triclinic ordered RbSbS0.5Se1.5 (space group P1, triclinic); GGA-PBEsol; formation energy -0.68 eV per atom
hexagonal USb (uranium antimonide) (space group P63/mmc, hexagonal), starting model isostructural with NiAs; PBEsol+SOC; magnetic moment 1.12 μB per atom
trigonal TeAsBr (space group P3m1, trigonal); PBEsol+D3(BJ) (remark: without LO-TO splitting); highest zone-center phonon 240 cm⁻¹
rhombohedral Sc4AgNi2Hg (space group R-3m, rhombohedral); HSE06 hybrid DFT; formation energy -0.38 eV per atom
wurtzite zinc oxide, (10-10) plane strained biaxially by -2.4%; GGA-PBEsol; electron effective mass 0.14 electron masses; vs experimental value: unstrained ZnO (hexagonal (C6v), P63mc): electron mass = 0.28 m_e (single crystal)
hexagonal Hf3Ru3GeSi2 (space group P-62m, hexagonal); SevenNet-0 (machine-learned potential); shear modulus (Hill average) 42.76 GPa; Young's modulus (Hill average) 119.2 GPa; elastic constant C11 253.8 GPa; elastic constant C12 157.1 GPa; elastic constant C13 170.4 GPa; elastic constant C33 201.8 GPa
monoclinic K2Ag3Br5 (space group C2/m, monoclinic); SevenNet-l3i5+D3(BJ) (machine-learned potential); bulk modulus 25 GPa
orthorhombic CdTeMoO6 (space group P21212, orthorhombic), in the CoTeMoO6 lattice; HSE06 hybrid DFT; theoretical smallest direct gap 4.105 eV; vs experimental value: unstrained CdTeMoO6 (tetragonal, P-421m): band gap = 3.59 eV
orthorhombic ordered Zn0.5Cd0.5Se0.25Te0.75 (space group Amm2, orthorhombic); HSE06 hybrid DFT; theoretical band gap 1.38 eV
orthorhombic VNbO4 (space group Cmm2, orthorhombic), all spins aligned parallel; DFT-LDA; volume 10.5 Å³ per atom
tetragonal Fe7Pt2Co5 (space group P4/mmm, tetragonal), at p = 12 GPa; GGA-PBEsol; lattice constant a 2.677 Å; lattice constant c 21.69 Å; density 11.49 g/cm³; mean distance to the nearest neighbour 2.410 Å; shortest distance from Pt to its first shell of neighbours 2.618 Å; longest distance from Pt to its first shell of neighbours 2.677 Å
Al4As3Sb (space group R3m); PET-MAD-S 1.6 (machine-learned potential); lowest optical phonon at the zone centre (negative if imaginary) 49.96 cm⁻¹
CH4N2Se (space group Pmc21), on the lattice of CH4N2S; evGW0@r2SCAN (remark: doubtful: a control may not isolate what it is meant to, or may not be quite as described); theoretical band gap 5.46 eV
rhombohedral InGaCuO4 (space group R3m, rhombohedral); rVV10; magnetic moment 0.15 μB per atom
tetragonal Ca2CuO2Cl2 (calcium copper oxychloride) (space group I4/mmm, tetragonal); LAK (remark: doubtful: it includes the strain energy of another functional's geometry); formation energy -2.39 eV per atom
tetragonal LaCr2Si2 (space group I4/mmm, tetragonal), ε = +1.6% along [110], all other strain components zero; GGA-PBEsol; density of states within about 0.2 eV of the Fermi level 0.536 states/eV per atom; largest spin moment on one atom 2.296 μB; energy relative to the unstrained cell 2.574 meV/atom; uniaxial stress, positive in tension 2.973 GPa